We ran PET-OMat-S (machine-learned potential) on cubic Mg₃Cu₃Sb₄ (P4̄3m) and found that its longitudinal wave velocity of the polycrystalline aggregate is 3.476 km s⁻¹, its v_t (polycrystal) is 1.224 km s⁻¹ and its Debye temperature from elastic constants is 142.1 K. We ran MACE-MPA-0 (machine-learned potential) on MoCo4Pt (F-43m) and found that its longitudinal wave velocity of the polycrystalline aggregate is 5.428 km s⁻¹, its v_t (polycrystal) is 2.919 km s⁻¹ and its Debye temperature from elastic constants is 423.2 K. When cubic Ba₃SnO₅ (P4̄3m) (on the lattice of Ba3GeO5) is calculated with MACE-MPA-0 (machine-learned potential), the longitudinal wave velocity of the polycrystalline aggregate is 4.516 km s⁻¹, the v_t (polycrystal) is 1.876 km s⁻¹ and the Debye temperature from elastic constants is 232.8 K. We ran PET-OMat-S (machine-learned potential) on C15 TiCo2 (Fd-3m) and found that its longitudinal wave velocity of the polycrystalline aggregate is 6.250 km s⁻¹, its v_t (polycrystal) is 3.527 km s⁻¹ and its Debye temperature from elastic constants is 506.9 K. We ran GGA-PBEsol on cubic MgLaYAl (P4̄3m) and found that its longitudinal wave velocity of the polycrystalline aggregate is 4.401 km s⁻¹, its v_t (polycrystal) is 2.518 km s⁻¹ and its Debye temperature from elastic constants is 280.3 K. When cubic TiCoSi (F4̄3m) is calculated with SevenNet-l3i5 (machine-learned potential), the longitudinal wave velocity of the polycrystalline aggregate is 6.893 km s⁻¹, the v_t (polycrystal) is 2.903 km s⁻¹ and the Debye temperature from elastic constants is 403.6 K. We ran PET-OMat-S (machine-learned potential) on cubic Li₂NiIn (F4̄3m) and found that its longitudinal wave velocity of the polycrystalline aggregate is 4.158 km s⁻¹, its v_t (polycrystal) is 2.203 km s⁻¹ and its Debye temperature from elastic constants is 298.5 K.